Hf3ZrGe4Sb4 (No. 107), external pressure of 3 GPa by PET-OMat-S (machine-learned potential) → softest optical mode frequency at q = 0 (negative if unstable) 79.00 cm⁻¹
Ge2Sc2Se5 (No. 160) by rVV10 → softest optical mode frequency at q = 0 (negative if unstable) 25.71 cm⁻¹